Sc₈CuRuRh₂ in I4/mmm by HSE -> theoretical bandgap energy 0.00 eV
cubic K$_2$TiTeO$_6$ in #225 by r²SCAN (remark: doubtful: two programs disagree under PBEsol) -> theoretical bandgap energy 1.93 eV
orthorhombic TaNiPtZn in #22 by HSE -> theoretical bandgap energy 0.00 eV
Ca6SnSe2S6 in Fm-3m by HISS+SOC -> theoretical bandgap energy 2.55 eV
CaBi2TiO6 in R3, at 6 GPa by HSE -> theoretical bandgap energy 3.99 eV
tetragonal TaTiSi$_2$P$_2$ in #99 by AM05 -> theoretical bandgap energy 0.00 eV
orthorhombic ordered In$_{0.25}$Ga$_{0.25}$Al$_{0.5}$Sb in #38 by DD-RSH-CAM -> theoretical bandgap energy 0.76 eV
Mg2Cu3Si in R-3m by HSE -> theoretical bandgap energy 0.00 eV
rhombohedral Cd$_3$InAlS$_6$ in #160, on the lattice of Zn3InAlS6 by evGW0@r2SCAN -> theoretical bandgap energy 0.94 eV
monoclinic BaPbS$_2$ in #6, on the lattice of BaSnS2 by HSE -> theoretical bandgap energy 1.87 eV
orthorhombic Ta$_3$Mo$_5$ in #38 by HSE -> theoretical bandgap energy 0.00 eV
monoclinic AlLa$_2$ in #15 by HSE -> theoretical bandgap energy 0.00 eV